First-principles data

crystal	space group	case	theory	result
tetragonal Ba₂CoAgN	P4/mmm, No. 123	Zn_Co, 1/6 substitution	r²SCAN	DOS within ~0.4 eV of EF 0.482 states/eV per atom
Zr6BiSb	Pm-3	neutral Bi interstitial, 32-atom cell	HSE06	DOS within ~0.4 eV of EF 0.830 states/eV per atom
Ca3Zn2Ga9	C2/m	Ta substituting for Ca (12-fold site), 1 in 6	r²SCAN+SOC	DOS within ~0.4 eV of EF 0.301 states/eV per atom
tetragonal Sc₂HfRh₉	P4/mmm, No. 123	Zr_Sc, 1/8 substitution	r²SCAN	DOS within ~0.4 eV of EF 0.856 states/eV per atom
Heusler FeCo₂Ga	-	Pt_Ga, 1/8 substitution	r²SCAN+rVV10	DOS within ~0.4 eV of EF 0.459 states/eV per atom; spin polarization P close to the Fermi level -25.20 %; total spin moment per cell 44.33 μ_B; maximum local spin moment 3.004 μ_B
Nb2Cr	I4/mmm	neutral Nb-on-Cr antisite, 27-atom cell	PBEsol	DOS within ~0.4 eV of EF 1.095 states/eV per atom
tetragonal Hf₆TiN₇	I4/mmm, No. 139	Zr_Hf (site 1 of 3), doped with 16.7% zirconium	HSE06	DOS within ~0.4 eV of EF 0.281 states/eV per atom
tetragonal CaSc₂Pt₃	P4/mmm, No. 123	Co_Pt (14-fold site), 1/12 substitution	BEEF-vdW	DOS within ~0.4 eV of EF 0.553 states/eV per atom
Y8GaTe4S3	R-3m	-	r²SCAN+SOC	DOS within ~0.4 eV of EF 0.362 states/eV per atom
RuRh2Al3	P4/mmm	neutral B interstitial, 24-atom cell	optB86b-vdW	DOS within ~0.4 eV of EF 0.258 states/eV per atom
MgYZn4	P6/mmm	neutral Y vacancy, 36-atom cell	MS-PBEl	DOS within ~0.4 eV of EF 0.445 states/eV per atom
Nb3Te4	P63/m	-	r²SCAN	DOS within ~0.4 eV of EF 0.417 states/eV per atom
tetragonal TiAl₃	I4/mmm, No. 139	Hf_Ti (site 1 of 2), doped with 25% hafnium	LDA	DOS within ~0.4 eV of EF 0.375 states/eV per atom
ω-Ti	-	Ga_Ti (11-fold site), 1/36 substitution	HSE06	DOS within ~0.4 eV of EF 0.623 states/eV per atom
tetragonal FeIr₄Al₃	P4/mmm, No. 123	V_Al× (site 2 of 3), supercell of 32 atoms	PBEsol	DOS within ~0.4 eV of EF 0.339 states/eV per atom; spin polarization P close to the Fermi level -14.43 %; total spin moment per cell 17.2 μ_B; maximum local spin moment 3.216 μ_B
tetragonal TaCuGe₂	P4/nmm, No. 129	Cu_Ta×, supercell of 32 atoms	SOGGA	DOS within ~0.4 eV of EF 0.255 states/eV per atom
Au3Ag2Bi3	P63/mcm	Zn substituting for Ag, 1 in 8	PBEsol	DOS within ~0.4 eV of EF 0.370 states/eV per atom
HfNbCr4	F-43m	-	optB86b-vdW	DOS within ~0.4 eV of EF 0.836 states/eV per atom
tetragonal Ti₂CrIr	P4/mmm, No. 123	Mn_Cr, doped with 25% manganese	HSE06	DOS within ~0.4 eV of EF 0.322 states/eV per atom; spin polarization P close to the Fermi level -71.86 %
orthorhombic CaMg₂Rh	Cmcm, No. 63	V_Rh×, supercell of 32 atoms	HSE06	DOS within ~0.4 eV of EF 0.408 states/eV per atom
L12 TiIr3	Pm-3m	V substituting for Ti, 1 in 8	r²SCAN	DOS within ~0.4 eV of EF 0.666 states/eV per atom
CaPt4Au8	C2/m	Ag substituting for Au (next to 6 Au and 4 Pt), 1 in 16	PBEsol	DOS within ~0.4 eV of EF 0.468 states/eV per atom
tetragonal Mn₂Fe₅Co	I4/mmm, No. 139	Ru_Co, 1/4 substitution	r²SCAN	DOS within ~0.4 eV of EF 0.817 states/eV per atom; spin polarization P close to the Fermi level -57.93 %; total spin moment per cell 89.67 μ_B; maximum local spin moment 3.463 μ_B
tetragonal Pd₉CuSn₂	P4/mmm, No. 123	-	HSE06	DOS within ~0.4 eV of EF 0.539 states/eV per atom